Simulation summary

LAK ΔSCF on r²SCAN geometries gives a Zn atom (neighbours O at 1.90, 1.98 and 1.98 Å; H at 1.67 Å; nearest metal Zn at 2.82 Å; 1.67 Å from the defect) at an O vacancy holding one H (charge +1; as H on metal; the missing O was bonded to 1 In and 3 Zn; nearest metals Zn at 1.8 Å, In at 2.1 Å, Zn at 2.5 Å, Zn at 2.6 Å and Zn at 2.9 Å) in indium zinc oxide (amorphous, 1 In per 3 Zn) (remark: not checked against measurements; a learned potential made the glass; without the cell's charged background, about 0.2 eV higher per unit of positive charge) a Zn 2p chemical shift in binding energy, referenced to the average of all Zn sites in the defect-free film of 0.07 eV. HSE06 ΔSCF on r²SCAN geometries gives a Zn atom (with a share of the trapped electrons; neighbours O at 2.03, 2.14, 2.21 and 2.49 Å; nearest metal Zn at 2.58 Å; 1.62 Å from the defect) at an O vacancy (charge 0; the missing O was bonded to 3 Zn; nearest metals Zn at 1.6 Å, Zn at 1.7 Å, Zn at 2.1 Å, Zn at 3.0 Å and Zn at 3.0 Å) in amorphous InGaZnO_x (In/Ga/Zn molar ratio 1/1/4) (remark: not checked against measurements; a learned potential made the glass) a Zn 2p chemical shift in binding energy, referenced to the average of all Zn sites in the defect-free film of -0.19 eV. r²SCAN ΔSCF gives a Zn atom (with a share of the trapped electrons; neighbours O at 1.98, 1.98 and 2.18 Å; nearest metal In at 2.58 Å; 1.77 Å from the defect) at an O vacancy (charge 0; the missing O was bonded to 3 In and 1 Zn; nearest metals Zn at 1.8 Å, In at 1.8 Å, In at 2.5 Å, In at 2.7 Å and Zn at 3.8 Å) in indium zinc oxide (amorphous, 2 In per 1 Zn) (remark: not checked against measurements; a learned potential made the glass) a Zn 2p chemical shift in binding energy, referenced to the average of all Zn sites in the defect-free film of 0.12 eV. r²SCAN ΔSCF gives a Zn atom (neighbours O at 1.94, 1.95 and 1.97 Å; H at 1.69 Å; nearest metal Zn at 2.88 Å; 1.69 Å from the defect) at an O vacancy holding one H (charge +1; as H on metal; the missing O was bonded to 2 In and 2 Zn; nearest metals Zn at 2.0 Å, In at 2.1 Å, Zn at 2.1 Å, In at 2.5 Å and Zn at 2.9 Å) in indium zinc oxide (amorphous, 1 In per 2 Zn) (remark: not checked against measurements; a learned potential made the glass; without the cell's charged background, about 0.2 eV higher per unit of positive charge) a Zn 2p chemical shift in binding energy, referenced to the average of all Zn sites in the defect-free film of 0.24 eV. HSE06 ΔSCF on r²SCAN geometries gives a Zn atom (neighbours O at 1.85, 1.97, 2.05 and 2.29 Å; nearest metal Zn at 2.67 Å; 2.03 Å from the defect) at an O vacancy (charge +2; the missing O was bonded to 4 Zn; nearest metals Zn at 1.9 Å, Zn at 2.0 Å, Zn at 2.1 Å, Zn at 2.9 Å and Zn at 3.3 Å) in amorphous In-Zn oxide (In:Zn = 1:5) (remark: not checked against measurements; a learned potential made the glass; without the cell's charged background, about 0.2 eV higher per unit of positive charge) a Zn 2p chemical shift in binding energy, referenced to the average of all Zn sites in the defect-free film of 0.48 eV.